Simulation summary

chalcopyrite cadmium germanium arsenide (I-42d) by hybrid DFT (HSE06) → theoretical energy gap 0.26 eV; vs measured: band gap = 0.53 eV (0 K)
tetragonal ordered In0.125Al0.875N (P4/mmm) by vdW-DF-C09 (remark: doubtful: it includes the strain energy of another functional's geometry) → enthalpy of formation -1.36 eV/atom
trigonal RuMo2Si6 (P-3m1) by DFT (PBEsol) → D(E) averaged from about 0.2 eV below to about 0.2 eV above E_F 0.532 states/eV per atom
hexagonal ordered KCd0.5Zn0.5P (P-6m2) by r2SCAN0 → theoretical energy gap 1.98 eV
CaFCl (P4/nmm), -1.5% biaxial strain in the (001) plane by MACE-MPA-0 (machine-learned potential) → total energy per atom referenced to zero strain 2.105 meV per atom, direction-averaged in-plane stress σ_ip (positive for tension) -1.304 GPa
tetragonal CGeSi14 (P-42m) by DFT (PBE) (remark: doubtful: the gap is so narrow that the bands may be crossed or inverted) → theoretical minimum vertical band gap 0.293 eV
monoclinic Ag3In3Bi2 (Pm) by DFT (LDA) → theoretical energy gap 0.00 eV
hexagonal FeCrGe (P63/mmc) by DFT (PBE) → magnetization M 1.34 μB/atom
orthorhombic lanthanum gallate (Pnma), on the lattice of LaInO3 by DFT (LDA) → theoretical minimum vertical band gap 2.179 eV; vs measured: unstrained LaGaO3 (orthorhombic perovskite, Pnma): band gap = 4.4 eV
tetragonal ordered CdSe0.5Te0.5 (P-4m2) by Stillinger-Weber (force field) → elastic Debye temperature θ_D 216.5 K
monoclinic ordered AsSbSe0.5Te2.5 (Pm) by PBE+D3(BJ) → smallest first-neighbour distance of arsenic 2.586 Å, longest As bond length in the first coordination shell 3.066 Å
MoH (P42/mmc) by rev-vdW-DF2 → enthalpy of formation 0.19 eV/atom